According to HSE06, cubic Bi₁₂HfO₂₀ in I23, no. 197 has a calculated E_g^dir of 3.993 eV.